First-principles data

MnFe7 (No. 65); DFT-r2SCAN (remark: doubtful); V/N: 12 Å^3/atom
ordered In0.5Al0.5Se (No. 2); DFT-r2SCAN; G_VRH: 9.99 GPa; E_VRH: 25.15 GPa; polycrystalline Poisson's ratio ν (Hill average): 0.258; isotropic aggregate V_P: 2.630 km/s; transverse sound velocity v_t of the polycrystalline aggregate: 1.502 km/s; Debye temperature from elastic wave velocities: 163.5 K
ordered W0.5Mo0.5O3 (No. 6), sheet, 1-layer slab; DFT-PBEsol (remark: doubtful); electron affinity: 7.5 eV
SrAgZnSi2 (No. 119); BLYP; DOS within ~0.4 eV of E_F: 0.236 states/eV per atom
cadmium monosulfide (11-20) surface (No. 160), t_film = 4.1 Å; DFT-HSE06; electron affinity: 3.4 eV [experimental value: CdS (P63mc): electron affinity 4.5 eV]
Cu3Nb2O8 (P-1), Ir substituting for Cu (site 1 of 2), 1 in 6; DFT-r2SCAN (remark: not the ground state); cell length a: 5.287 Å; cell length b: 5.741 Å; c lattice constant: 5.832 Å; average nearest-neighbor distance at the 4-coordinate dopant site: 2.001 Å; lattice volume change on a per-atom basis: -2.372 %
In2HgTe2 (P-1), neutral Te-on-In antisite (next to 6 Te), 30-atom cell, from the pure elements; DFT-r2SCAN; formation enthalpy: 1.4 eV
SnZnO2 (No. 2), neutral Zn-site vacancy (V_{Zn}) (site 1 of 2), 32-atom cell, chemical potentials of the pure elements; BEEF-vdW (remark: doubtful: it includes the strain energy of another functional's geometry); formation enthalpy: 2.1 eV
Ba6CaMg (I4/mmm), (100) surface, 15.9 Å film; DFT-PBEsol; electron work function: 2.5 eV
La2C2N4O (No. 15), Ca substituting for La (Ca_{La}), on 1 of 8 sublattice sites; DFT-PBEsol; substitution energy E_sub: 3.1 eV
NaB6C (No. 38); DFT-PBEsol; hole effective mass (harmonic mean over directions): 0.545 m_e; G_VRH: 176.6 GPa; E_VRH: 404.9 GPa; maximum zone-centre vibrational frequency of the computational cell: 1458 cm^-1; polycrystalline Poisson's ratio ν (Hill average): 0.146; isotropic aggregate V_P: 12.81 km/s
PtAu3 (11-20) surface (No. 166), t_film = 5.7 Å; DFT-PBEsol; electron work function: 5.1 eV
BaSrAg2P2 (No. 164), Ge substituting for P (Ge_{P}), on 1 of 8 sublattice sites; DFT-PBEsol; substitution energy E_sub: 1.1 eV
PtPd5 (0 1 0) surface (No. 12), t_film = 12.4 Å; DFT-r2SCAN; DOS within ~0.2 eV of E_F: 2.065 states/eV per atom
CaMg8Rh4 (No. 12), neutral Mg-site vacancy (V_{Mg}) (next to 6 Mg and 4 Rh), 26-atom cell, chemical potentials of the pure elements; DFT-r2SCAN; formation enthalpy: 1.8 eV
Ti3Cu2Ga (1 1 0) surface (No. 123), t_film = 7.9 Å; DFT-r2SCAN; surface energy: 1.8 J/m^2
SrZrCu10 (Pmmm), neutral H interstitial, 24-atom cell, from the pure elements; r2SCAN+rVV10; formation enthalpy: -0.3 eV
Sn3Ge8Si3 (No. 1), Pb substituting for Si (Pb_{Si}) (next to 4 Ge), on 1 of 6 sublattice sites; DFT-PBEsol; DOS within ~0.4 eV of E_F: 0.103 states/eV per atom
Cs2NH5 (Cm), (010) surface, 10.9 Å film; DFT-HSE06; VBM depth below vacuum: 3.7 eV
Mg2RuSn (P63/mmc), (11-20) surface, 9.1 Å film; DFT-PBEsol; electron work function: 4.2 eV
tolovkite (IrSbS), (0 0 1) slab, t_film = 9.0 Å; TASK; calculated smallest valence-to-conduction band gap at the same k-point: 0.689 eV
NbW4 (1 1 0) surface (No. 12), t_film = 8.5 Å; DFT-r2SCAN; surface energy: 3.7 J/m^2
wurtzite-stannite CZGeS, Br substituting for S (Br_{S}) (site 2 of 3), on 1 of 16 sublattice sites; DFT-PBEsol; substitution energy E_sub: 1.1 eV
Ru3Co (P-6m2), neutral C interstitial, 36-atom cell, Co-rich; DFT-PBEsol; formation enthalpy: 0.5 eV